When CsGaSe2 in C2/c is calculated with r²SCAN, the calculated energy band gap is 2.96 eV.